Computed values

Compound  Symmetry  Case  Theory  Remark  Result
rhombohedral Zn₃V₂O₈  #166  -  PBEsol+DMFT  -  largest lasting moment of a d shell in the paramagnet 0.054 μB; largest instantaneous moment of a d shell 1.480 μB
In3GaAl2As6  C222  -  r²SCAN  -  electron effective mass 0.06 m_e
rhombohedral ordered In₀.₇₅Ga₀.₂₅Se  #160  -  HSE06+D3  -  computed smallest direct gap 1.221 eV
orthorhombic TiAlO₃  #62  -  SevenNet-0 (machine-learned potential)  -  formation energy -2.9 eV/atom
cubic Ti₃Te  #223  -  HSE06  -  volume 17 Å³/atom
AgAu3Sb  C2/c  -  r²SCAN  -  elastic Debye temperature 93.87 K
trigonal Hg₂Zn₂SeTe₃  #156  -  PET-OMat-S (machine-learned potential)  -  elastic constant C44 14.25 GPa; Poisson's ratio (Hill average) 0.314; longitudinal speed of sound in a polycrystal 3.072 km/s; transverse speed of sound in a polycrystal 1.601 km/s; elastic Debye temperature 168.6 K
orthorhombic MgHg₃Se₃Te  #38  -  r²SCAN  -  formation energy -0.5 eV/atom
tetragonal MnCuGa₂  #123  -  MS2  -  formation energy -0.2 eV/atom
tetragonal LiAgGaBO₄  #82  -  r²SCAN  -  volume 10 Å³/atom
orthorhombic CoPtNi₂Si₄  #25  -  PET-OMat-S (machine-learned potential)  -  shear modulus (Hill average) 59.66 GPa; Young's modulus (Hill average) 161.3 GPa; Poisson's ratio (Hill average) 0.351; longitudinal speed of sound in a polycrystal 5.668 km/s; transverse speed of sound in a polycrystal 2.712 km/s; elastic Debye temperature 392.5 K
orthorhombic Sc₂GaSb  #63  [001] axis strained by -3.6%, remaining dimensions unchanged  PBEsol  -  density of states within about 0.2 eV of the Fermi level 0.539 states/eV per atom; energy relative to the unstrained cell 11.26 meV/atom; uniaxial stress, positive in tension -4.591 GPa
monoclinic HfMo₃C₂N₂  #12  -  PBEsol  -  formation energy -0.5 eV/atom
trigonal Ir₂Ni  #164  biaxial ε∥ = -1.5%, (112̄0) plane  vdW-DF2  -  computed band gap 0.0 eV
hexagonal ReNi₇  #187  -  PBEsol  -  computed band gap 0.0 eV
rhombohedral LiCo₂IO₆  #146  -  HSE06  doubtful: the k-points may have missed a band edge, or a crossing of bands  computed band gap 2.1 eV
tetragonal AuAlS₂  #122  -  revM06  -  computed smallest direct gap 3.693 eV
monoclinic Ni₂AuAgPb₄  #10  -  BEEF-vdW  -  volume 24 Å³/atom
trigonal HfTi₂Te₆  #162  biaxial ε∥ = -2.4%, (0001) plane  HSE06+D3(BJ)  -  computed band gap 0.0 eV
tetragonal Ga₇N₂P₅  #119  [001] axis strained uniaxially by +2.25%  GFN1-xTB (tight binding)  -  energy relative to the unstrained cell 2.331 meV/atom; uniaxial stress, positive in tension 1.706 GPa
rhombohedral Ni₂Cu₅  #166  -  PBEsol  -  density 9.352 g/cm³; mean distance to the nearest neighbour 2.476 Å; lattice constant a 2.495 Å; lattice constant c 42.98 Å; mean distance from the Ni site to its 12 nearest neighbours 2.479 Å
trigonal ordered Ta₀.₅Nb₀.₅Pt₂  #164  -  r²SCAN  -  formation energy -0.3 eV/atom
NbCoCu4  F-43m  -1.5% biaxial strain in the (001) plane  BEEF-vdW  -  volume 13 Å³/atom
triclinic Ga₂AlB₂As₅  #1  -  HSE06  -  computed band gap 1.2 eV